Q: What does DFT-PBE give for TaNbP₂ (Imm2) (uniaxial strain ∥ [010]: +1.5%)?
A: The longest distance from P to its first shell of neighbours is 2.553 Å and the mean transverse strain is -0.483 %.

Task: estimate the DFT-PBEsol result for Ge₂SbPO (Cm) (-1.5% biaxial strain parallel to (100)).
Answer: longest distance from P to its first shell of neighbours 2.369 Å and strain normal to the (100) plane 0.776 %

Task: estimate the DFT-PBEsol result for MnCoP (Pnma).
Answer: longest distance from P to its first shell of neighbours 2.487 Å

Q: What does DFT-PBEsol give for WP₂ (C2/m) (uniaxial strain ∥ [010]: -1.5%)?
A: The longest distance from P to its first shell of neighbours is 2.785 Å and the mean transverse strain is 0.288 %.

Task: estimate the DFT-PBEsol result for Ag₅PS₄Cl₂ (Amm2).
Answer: longest distance from P to its first shell of neighbours 2.080 Å

Task: estimate the DFT-r2SCAN result for B₆N₅P (Cm) (+2% biaxial strain parallel to (010)).
Answer: longest distance from P to its first shell of neighbours 1.878 Å and strain normal to the (010) plane -0.455 %

Q: What does DFT-PBE give for Nb2AsP (Pc) (+1% uniaxial strain along [010])?
A: The longest distance from P to its first shell of neighbours is 2.629 Å and the mean transverse strain is -0.235 %.

Task: estimate the DFT-PBE result for Al₈P₇As (Pmm2).
Answer: longest distance from P to its first shell of neighbours 2.396 Å

Task: estimate the DFT-PBEsol result for BiP₆ (C2/m) (uniaxial strain ∥ [001]: +1%).
Answer: longest distance from P to its first shell of neighbours 2.899 Å and mean transverse strain -0.158 %

Q: What does DFT-PBE give for Ta₃Nb₃As₂P₄ (Cm) (-2% biaxial strain parallel to (001))?
A: The longest distance from P to its first shell of neighbours is 2.567 Å and the strain normal to the (001) plane is 1.822 %.

Q: What does DFT-PBEsol give for Pb₂P₂S₇ (C2) (uniaxial strain ∥ [001]: -0.5%)?
A: The longest distance from P to its first shell of neighbours is 2.151 Å and the mean transverse strain is 0.254 %.

Q: What does DFT-PBE give for BaPbPI (Pmm2) (at 1 GPa)?
A: The longest distance from P to its first shell of neighbours is 3.057 Å and the change in volume is -5.782 %.

Q: What does DFT-PBE give for ZnAl₂P₂I₂ (C2) (-2% biaxial strain parallel to (001))?
A: The longest distance from P to its first shell of neighbours is 2.306 Å and the strain normal to the (001) plane is 1.749 %.

Task: estimate the DFT-r2SCAN result for In₈P₇As (Cm) (-1% biaxial strain parallel to (010)).
Answer: longest distance from P to its first shell of neighbours 2.561 Å and strain normal to the (010) plane 0.715 %

Q: What does r2SCAN+D3(BJ) give for orthorhombic SiP2 (Pbam)?
A: The longest distance from P to its first shell of neighbours is 2.328 Å.

Q: What does DFT-PBE give for Ga₃P₂As (Imm2)?
A: The longest distance from P to its first shell of neighbours is 2.397 Å.